Simulation summary

detailed balance with unit sticking on rev-vdW-DF2 gives N2 adsorbed on Mo(110) (remark: this method missed its lab check on binding energies) a log10 of the desorption rate constant in s⁻¹ (200 °C) of -0.6, a log10 of the desorption rate constant in s⁻¹ (300 °C) of 2.4 and a log10 of the desorption rate constant in s⁻¹ (400 °C) of 4.4.